First-principles data

## ZrWO5 [No. 31], biaxially strained by +3.6% in the (010) plane, cell otherwise fixed
vdW-DF-cx results
mh* (harmonic average over directions): 2.850 m_0

## Al2TeSe [R3m]
LDA+SOC results
mh* (harmonic average over directions): 0.291 m_0

## CsLiMoO4 [Cm]
GGA-PBE results
remark: doubtful
mh* (harmonic average over directions): 7.369 m_0

## Ge5Si [No. 44], +0.5% (001) biaxial strain
GFN1-xTB (tight binding) results
remark: doubtful: the gap is so narrow that the bands may be inverted
mh* (harmonic average over directions): 0.053 m_0

## wurtzite CdS [P63mc], +6.75% shear strain between [0001] and [1-100]
r2SCAN meta-GGA results
mh* (harmonic average over directions): 0.412 m_0
energy relative to the unstrained structure: 5.322 meV per atom
τ: 0.985 GPa
measured: unstrained CdS (P63mc): hole mass 0.8 m_e (density-of-states)

## GeSc2Se2Te2 [I-4m2], +1% biaxial strain in the (001) plane
GGA-PBE results
mh* (harmonic average over directions): 0.293 m_0

## PbHg2Zn2S5 [No. 44], lattice fixed to that of CdHg2Zn2S5
GGA-PBEsol results
mh* (harmonic average over directions): 5.162 m_0

## Ga4SnSiO10 [No. 38]
r2SCAN meta-GGA results
mh* (harmonic average over directions): 2.510 m_0

## ScBi2AlO6 [R3], +3% biaxial strain in the (0001) plane, other dimensions held
SCAN results
remark: doubtful
mh* (harmonic average over directions): 3.688 m_0

## InAl2GaPAs3 [No. 6], +0.5% (001) biaxial strain
GGA-PBEsol results
remark: doubtful
mh* (harmonic average over directions): 0.167 m_0

## GeC2O6 [No. 21]
WC results
mh* (harmonic average over directions): 1.957 m_0

## Li2MnF6 [P42/mnm], -2.4% biaxial strain in the (001) plane
RPBE results
mh* (harmonic average over directions): 6.022 m_0
largest local spin magnetic moment μ_spin: 2.641 μB

## Mg3ZnSe4 [No. 215], lattice fixed to that of ZnCd3Se4
r2SCAN meta-GGA results
mh* (harmonic average over directions): 0.489 m_0
isotropic shear modulus μ (Hill approximation): 20.35 GPa
E_VRH: 52.07 GPa
stiffness matrix element C11: 56.51 GPa
stiffness matrix element C12: 30.73 GPa

## SnTiO3 [Amm2]
r2SCAN meta-GGA results
mh* (harmonic average over directions): 0.483 m_0

## Sb3AsSe3 [No. 160]
DFT-LDA results
mh* (harmonic average over directions): 0.705 m_0

## Sr3SiSe [P3m1], at 4 GPa
GGA-PBEsol results
remark: doubtful
mh* (harmonic average over directions): 0.317 m_0

## Na2TeO4 [No. 70]
GGA-PBE results
remark: doubtful
mh* (harmonic average over directions): 3.032 m_0

## SnSi4C5 [R3m], -0.5% biaxial strain in the (0001) plane
GGA-PBE results
mh* (harmonic average over directions): 0.613 m_0
energy relative to the unstrained structure: 0.927 meV per atom
⟨σ∥⟩ (tension positive): -2.492 GPa

## TiSiC2 [No. 186], shear strain of +1.12% between the [1-100] and [0001] directions
GGA-PBEsol results
mh* (harmonic average over directions): 0.560 m_0

## Sc3AlN4 [No. 166], ε_[11-20] = -1.5%, uniaxial
GGA-PBE results
remark: doubtful: the gap is so narrow that the bands may be inverted
mh* (harmonic average over directions): 0.406 m_0

## YScGaN3 [No. 44], lattice fixed to that of YScInN3
DFT-LDA results
mh* (harmonic average over directions): 0.566 m_0

## MgCdZn2O4 [No. 25], -3% (100) biaxial strain
DFT-LDA results
mh* (harmonic average over directions): 0.599 m_0
energy relative to the unstrained structure: 14.06 meV per atom
⟨σ∥⟩ (tension positive): -5.731 GPa

## cubic SrTiO3 [No. 221], ε_[001] = +2%, uniaxial
optB88-vdW results
remark: doubtful
mh* (harmonic average over directions): 1.208 m_0

## wurtz-stannite MgCu2SiSe4, ε_[100] = -4.5%, uniaxial
GGA-PBEsol results
mh* (harmonic average over directions): 0.370 m_0
energy relative to the unstrained structure: 9.364 meV per atom
axial stress under uniaxial loading (tensile positive): -2.977 GPa